Ni2PtAu9 [C2/m, No. 12] by PET-OMat-S (machine-learned potential) => average volume per atom 16.6 Å^3/atom